r²SCAN on HSE06 geometries predicts that the point defect Fe_Si in low quartz (silica) (charge -1, spin 5/2, about C2 symmetry, nucleus: O with 1 Si at 1.58 Å and 1 Fe at 1.83 Å, 1.83 Å from the atom with the most spin, mean of 2 alike) has a ¹⁷O quadrupole coupling constant of -2.94 MHz and an atomic spin population (Voronoi partitioning) of 0.186 electrons. r²SCAN on HSE06 geometries predicts that the point defect V_Hf in monoclinic hafnium oxide (charge -3, spin 1/2, about C1 symmetry, nucleus: O with 2 Hf at 2.05 to 2.09 Å and 1 O at 2.20 Å, with the most spin) (remark: this charge is never the stable one) has a ¹⁷O quadrupole coupling constant of -12.1 MHz and an atomic spin population (Voronoi partitioning) of 0.745 electrons. PBEsol on HSE06 geometries predicts that the point defect C_i in alpha-alumina (charge +1, spin 1/2, about C1 symmetry, nucleus: O with 4 Al at 1.86 to 1.91 Å, 2.36 Å from the atom with the most spin) (remark: this charge is never the stable one; the sign means little, as η is near 1) has a ¹⁷O quadrupole coupling constant of 2.75 MHz. PBEsol on HSE06 geometries predicts that the point defect P_O in IGZO [P2/m] (Ga and Zn ordered in rows, charge +2, spin 1/2, on the O site with 2 Ga and 2 Zn at a mean 2.03 Å, about C1 symmetry, nucleus: O with 1 P at 1.61 Å and 1 In at 2.20 Å, 1.61 Å from the atom with the most spin) (remark: this charge is never the stable one; the sign means little, as η is near 1) has a ¹⁷O quadrupole coupling constant of -5.84 MHz.